Simulation summary

compound & space group & case & theory & remark & result \\
\hline
Co4Fe3Pt & #139 & neutral cobalt vacancy defect, supercell size: 32 atoms, reference: pure elements & PET-OMat-S (machine-learned potential) & - & formation energy 1.26 eV \\
2H-CuO2Sc & #194 & substitutional cerium on the scandium site, 1 of 8 replaced & PBEsol & - & substitutional energy 1.76 eV \\
Ir2RuW3 & #123 & - & r²SCAN+SOC & doubtful: it includes the strain energy of another functional's geometry & formation enthalpy -0.15 eV atom⁻¹ \\
KRuO3 & R-3m & (10-11) surface, 8.9 Å film & HSE06 & - & ionisation energy 3.49 eV \\
Mo2S3Te5W2 & #156 & substitutional antimony on the sulfur site (site 3 of 3), 1 of 12 replaced & HSE06 & doubtful & M_tot per cell 0.500 Bohr magnetons; maximum local spin moment 0.130 Bohr magnetons \\
Cu2MgSSe3Si & #8 & (010) slab, 4.0 Å thin film & HSE12 & - & E_vac − E_CBM 2.79 eV \\
N4NbTiW2 & #38 & substitutional carbon on the nitrogen site (next to 2 Nb, 1 Ti and 3 W), 1 of 12 replaced & HISS & - & DOS near E_F (about ±0.4 eV) 0.124 states/eV per atom \\
4H(b)-tantalum(IV) selenide & - & substitutional tellurium on the selenium site (site 1 of 2), 1 of 24 replaced & LDA & - & DOS near E_F (about ±0.4 eV) 0.563 states/eV per atom \\